{"formula": "CGeSi8", "sg": "R3m", "case": "point defect P_Si (site 1 of 8), 1 in 32", "xc": "DFT-PBEsol", "substitution energy [eV]": -0.6}
{"formula": "Ga5P3Se3", "sg": "Pm", "case": "point defect As_Se (2-fold site), 1 in 9", "xc": "DFT-PBEsol", "substitution energy [eV]": 1.4}
{"formula": "cubic perovskite SrFeO3", "sg": "Pm-3m", "case": "Sn substituting for Fe, 1 in 7", "xc": "DFT-HSE06", "remark": "doubtful: the cells may differ in a second way, such as a distortion that only some of them made, so their differences needn't come from the stated change", "substitution energy [eV]": -0.8}
{"formula": "HgNaO4P", "sg": "Cmcm", "case": "point defect Ge_P, 1 in 4", "xc": "DFT-PBEsol", "substitution energy [eV]": 5.1}
{"formula": "Co2La5Te", "sg": "Fmmm", "case": "point defect I_Te, 1 in 4", "xc": "DFT (LDA)", "remark": "doubtful: it includes the strain energy of another functional's geometry", "substitution energy [eV]": 0.6}
{"formula": "chalcopyrite As2MgSi", "case": "point defect Nb_Mg, 1 in 16", "xc": "DFT-PBEsol", "substitution energy [eV]": 2.9}
{"formula": "Hf2VC3", "sg": "P-3m1", "case": "Ge substituting for C (next to 3 Hf and 3 V), 1 in 12", "xc": "DFT-PBEsol", "substitution energy [eV]": 2.0}
{"formula": "AlCCe3", "sg": "R-3m", "case": "point defect Ga_Al, 1 in 7", "xc": "DFT-PBEsol", "substitution energy [eV]": -0.4}
{"formula": "alpha-PbO2-type GeO2", "case": "vanadium atom occupying a Ge lattice site, 1 in 8", "xc": "DFT-PBEsol", "substitution energy [eV]": -1.7}
{"formula": "Mo2S3Se", "sg": "R3m", "case": "point defect I_Se (site 1 of 2), 1 in 6", "xc": "DFT (LDA)", "remark": "doubtful: it includes the strain energy of another functional's geometry", "substitution energy [eV]": 1.5}
{"formula": "Li2LaYTe4", "sg": "P2/m", "case": "Na substituting for Li (site 2 of 2), 1 in 8", "xc": "PET-OMAD-S+D3(BJ) (machine-learned potential)", "substitution energy [eV]": 0.2}
{"formula": "LaLuO3", "sg": "Pnma", "case": "point defect Ti_Lu, 1 in 8", "xc": "DFT-PBEsol", "substitution energy [eV]": 1.8}